Calculated properties

According to r2SCAN, tetragonal Y2Ni3CuGe4 in #115 has an average Bader volume per Y atom of 15.1 Å3, an average Bader volume per Ni atom of 14.6 Å3, an average Bader volume per Cu atom of 14.1 Å3 and an average Bader volume per Ge atom of 17.8 Å3.

According to r2SCAN, SrAgZn3 in Cmcm has an average Bader volume per Sr atom of 19.7 Å3, an average Bader volume per Ag atom of 25.6 Å3 and an average Bader volume per Zn atom of 19.7 Å3.

According to r2SCAN, orthorhombic BaMgRhIn3 in #51 has an average Bader volume per Ba atom of 28.6 Å3, an average Bader volume per Mg atom of 7.0 Å3, an average Bader volume per Rh atom of 27.0 Å3 and an average Bader volume per In atom of 29.5 Å3.

According to r2SCAN, cubic K2CaPuO6 in #225 has an average Bader volume per K atom of 18.7 Å3, an average Bader volume per Ca atom of 11.6 Å3, an average Bader volume per Pu atom of 12.2 Å3 and an average Bader volume per O atom of 15.7 Å3.

At the r2SCAN level, cubic V6CoAs in #200 shows an average Bader volume per V atom of 11.3 Å3, an average Bader volume per Co atom of 15.7 Å3 and an average Bader volume per As atom of 18.5 Å3.

According to r2SCAN, orthorhombic Ca2Au3Al in #69 has an average Bader volume per Ca atom of 13.7 Å3, an average Bader volume per Au atom of 31.4 Å3 and an average Bader volume per Al atom of 12.5 Å3.

According to r2SCAN, cubic Rh2NiGa in #225 has an average Bader volume per Rh atom of 15.5 Å3, an average Bader volume per Ni atom of 10.3 Å3 and an average Bader volume per Ga atom of 10.6 Å3.

According to r2SCAN, monoclinic AgTi6S12 in #12 has an average Bader volume per Ag atom of 17.7 Å3, an average Bader volume per Ti atom of 8.8 Å3 and an average Bader volume per S atom of 26.2 Å3.

At the r2SCAN+rVV10 level, C4H9NO3 in P212121 shows an average Bader volume per C atom of 6.8 Å3, an average Bader volume per H atom of 4.6 Å3, an average Bader volume per O atom of 17.4 Å3 and an average Bader volume per N atom of 13.1 Å3.

At the r2SCAN level, monoclinic Ta3VW6 in #11 shows an average Bader volume per Ta atom of 14.4 Å3, an average Bader volume per V atom of 10.4 Å3 and an average Bader volume per W atom of 18.0 Å3.

At the r2SCAN level, BaZn2Sn2O7 in I4/mmm shows an average Bader volume per Ba atom of 22.1 Å3, an average Bader volume per Zn atom of 8.8 Å3, an average Bader volume per Sn atom of 9.5 Å3 and an average Bader volume per O atom of 12.9 Å3.

At the r2SCAN level, Na3Sc2PuSe6 in C2/m shows an average Bader volume per Na atom of 9.6 Å3, an average Bader volume per Sc atom of 11.0 Å3, an average Bader volume per Pu atom of 21.1 Å3 and an average Bader volume per Se atom of 36.7 Å3.

At the r2SCAN level, rhombohedral Ti2Pd3Au3 in #155 shows an average Bader volume per Ti atom of 10.0 Å3, an average Bader volume per Pd atom of 17.1 Å3 and an average Bader volume per Au atom of 19.4 Å3.

According to r2SCAN, tetragonal BaMgGe in #129 has an average Bader volume per Ba atom of 31.3 Å3, an average Bader volume per Mg atom of 7.8 Å3 and an average Bader volume per Ge atom of 47.2 Å3.

According to r2SCAN, rhombohedral Ca3HfNb3N8 in #166 has an average Bader volume per Ca atom of 11.8 Å3, an average Bader volume per Hf atom of 10.1 Å3, an average Bader volume per Nb atom of 10.3 Å3 and an average Bader volume per N atom of 14.7 Å3.

At the r2SCAN level, TiNbGe2As2 in P4mm shows an average Bader volume per Ti atom of 10.2 Å3, an average Bader volume per Nb atom of 14.0 Å3, an average Bader volume per Ge atom of 17.2 Å3 and an average Bader volume per As atom of 21.0 Å3.

According to r2SCAN, monoclinic Sc2Ni2Ge in #15 has an average Bader volume per Sc atom of 11.2 Å3, an average Bader volume per Ni atom of 17.3 Å3 and an average Bader volume per Ge atom of 20.9 Å3.

According to r2SCAN, hexagonal Mn3Ni3As2P in #189 has an average Bader volume per Mn atom of 10.8 Å3, an average Bader volume per Ni atom of 11.4 Å3, an average Bader volume per As atom of 18.1 Å3 and an average Bader volume per P atom of 15.0 Å3.

At the r2SCAN+rVV10 level, Am(NO3)(SO4)·3H2O in P21/m shows an average Bader volume per N atom of 5.6 Å3, an average Bader volume per H atom of 1.8 Å3, an average Bader volume per Am atom of 16.6 Å3, an average Bader volume per S atom of 3.5 Å3 and an average Bader volume per O atom of 15.1 Å3.

According to r2SCAN, ScTaAg in P4/nmm has an average Bader volume per Sc atom of 11.7 Å3, an average Bader volume per Ta atom of 23.0 Å3 and an average Bader volume per Ag atom of 23.3 Å3.

At the r2SCAN+rVV10 level, monoclinic Cs2KLaBr6 in #14 shows an average Bader volume per Cs atom of 40.6 Å3, an average Bader volume per K atom of 21.0 Å3, an average Bader volume per La atom of 21.5 Å3 and an average Bader volume per Br atom of 45.5 Å3.

At the r2SCAN level, triclinic K9Eu3Si12O32F2 in #2 shows an average Bader volume per K atom of 20.6 Å3, an average Bader volume per Eu atom of 15.4 Å3, an average Bader volume per Si atom of 2.8 Å3, an average Bader volume per O atom of 17.5 Å3 and an average Bader volume per F atom of 20.5 Å3.

According to r2SCAN, orthorhombic Mo2CrIr5 in #38 has an average Bader volume per Mo atom of 12.2 Å3, an average Bader volume per Cr atom of 9.2 Å3 and an average Bader volume per Ir atom of 16.1 Å3.

At the r2SCAN level, rhombohedral Sc4Pt3Au in #166 shows an average Bader volume per Sc atom of 10.3 Å3, an average Bader volume per Pt atom of 26.1 Å3 and an average Bader volume per Au atom of 25.5 Å3.

According to r2SCAN, monoclinic MgPd3Pt2 in #11 has an average Bader volume per Mg atom of 5.2 Å3, an average Bader volume per Pd atom of 16.1 Å3 and an average Bader volume per Pt atom of 18.6 Å3.

According to r2SCAN, Rb2MnSc2S6 in C2/m has an average Bader volume per Rb atom of 27.4 Å3, an average Bader volume per Mn atom of 9.4 Å3, an average Bader volume per Sc atom of 10.1 Å3 and an average Bader volume per S atom of 29.6 Å3.

According to r2SCAN, orthorhombic Mn3Sn in #59 has an average Bader volume per Mn atom of 14.1 Å3 and an average Bader volume per Sn atom of 22.5 Å3.

According to r2SCAN, monoclinic Cm5Tc2O12 in #12 has an average Bader volume of Cm of 17.3 Å3, an average Bader volume per Tc atom of 10.0 Å3 and an average Bader volume per O atom of 13.4 Å3.

At the r2SCAN+rVV10 level, cubic perovskite CsCaCl3 in Pm-3m shows an average Bader volume per Cs atom of 39.3 Å3, an average Bader volume per Ca atom of 12.6 Å3 and an average Bader volume per Cl atom of 34.2 Å3.

According to r2SCAN, monoclinic CoNb4C2S4 in #10 has an average Bader volume per Co atom of 10.2 Å3, an average Bader volume per Nb atom of 11.7 Å3, an average Bader volume per C atom of 12.0 Å3 and an average Bader volume per S atom of 20.1 Å3.

According to r2SCAN, rhombohedral CuIn4SnS8 in #160 has an average Bader volume per Cu atom of 15.4 Å3, an average Bader volume per In atom of 16.3 Å3, an average Bader volume per Sn atom of 17.0 Å3 and an average Bader volume per S atom of 26.9 Å3.

At the r2SCAN+U level, cubic K2MnCl6 in #225 shows an average Bader volume per K atom of 21.4 Å3, an average Bader volume per Mn atom of 8.3 Å3 and an average Bader volume per Cl atom of 29.6 Å3.